Simulation summary

Compound  System  Method  Remark  Result
bare W(110) surface  isopropoxodimethylaluminium adsorbed on a full inhibitor layer of butanethiol (bound by BuSH → C4H9S* + ½ H2; 6.1 per nm²), 1.48 nm² surface unit cell  optB88-vdW//r²SCAN+rVV10  not checked against measurements  molecular adsorption energy (negative if bound) -0.51 eV
bare TiN(100)  hydridodimethylaluminium adsorbed on a full inhibitor layer of butanethiol (bound by BuSH → C4H9S* + ½ H2; 5.6 per nm²), less one molecule per cell,, 1.78 nm² cell, gas at 10 Pa  transition-state theory on optB88-vdW//r²SCAN+rVV10  not checked against measurements; the reference layer relaxed to a lower form; with estimated vibrations  log10 of the equilibrium fractional coverage by the intact molecule, ignoring reactions (250 °C) -4.7
amorphous HfO$_2$ with 6.7×10¹⁴ OH/cm²  reaction [C7H17NO2Si]H* + Hf(NMe2)4 → [C7H17NO2Si]Hf(NMe2)3* + HNMe2 (Hf(NMe2)4 = tetrakis(dimethylamido)hafnium) at a full inhibitor layer of (3-aminopropyl)triethoxysilane (bound by APTES + H* → SiC7H18NO2* + C2H6O; 1.7 per nm²), less one molecule per cell,, 1.19 nm² surface unit cell  ωB97M-V//r²SCAN+rVV10  not checked against measurements; one patch of a glass that a learned potential made; the reference layer relaxed to a lower form  transition-state energy (relative to the separated reactants) 0.28 eV; activation barrier (from the adsorbed state) 1.85 eV; reaction energy (from the separated reactants to the adsorbed products) -0.86 eV; reaction energy (from the separated reactants to the separated products) -0.18 eV
bare Ru(0001) surface  (tert-butylimido)tris(dimethylamido)tantalum adsorbed on a full inhibitor layer of butanethiol (bound by BuSH → C4H9S* + ½ H2; 5.7 per nm²), less one molecule per cell,, 1.57 nm² surface unit cell  optB88-vdW//r²SCAN+rVV10  not checked against measurements  molecular adsorption energy (negative if bound) -1.03 eV
amorphous SiO$_2$ with 4.1×10¹⁴ OH/cm²  reaction O-H* + Ru(tmm)(CO)3 → O-Ru(CO)3(tmm·H)* (Ru(tmm)(CO)3 = tricarbonyl(trimethylenemethane)ruthenium) at a full inhibitor layer of benzoic acid (bound by PhCOOH + OH* → C7H5O2* + H2O; 3.4 per nm²), 10 Pa gas pressure, 1.45 nm² cell  transition-state theory on r²SCAN+rVV10  not checked against measurements; from a constrained structure, not a true saddle; one patch of a glass that a learned potential made; other bonds change too; the slab has a lower form; with estimated vibrations  log10 of the prefactor of the reaction from the adsorbed state in s⁻¹ (250 °C) 11.9; log10 of the rate constant of the reaction from the adsorbed state in s⁻¹ (250 °C) -16.9
bare Cu(111) surface  reaction [C6H6N]* + Ru(acac)2(CO)2 → acac* + [C6H6N]Ru(acac)(CO)2 (Ru(acac)2(CO)2 = bis(acetylacetonato)dicarbonylruthenium) at a full inhibitor layer of aniline (bound by aniline → C6H6N* + ½ H2; 5.4 per nm²), less one molecule per cell,, 10 Pa gas pressure, 1.48 nm² cell  transition-state theory on rev-vdW-DF2//r²SCAN+rVV10  not checked against measurements; a surface atom is drawn up, over an unknown barrier; an inhibitor lifts off the surface, over an unknown barrier; from a constrained structure, not a true saddle; with estimated vibrations  Arrhenius activation energy of the reaction from the adsorbed state (250 °C) 2.86 eV; log10 of the rate constant of the reaction from the adsorbed state in s⁻¹ (250 °C) -14.8; log10 of the reaction probability per collision (250 °C) -29.7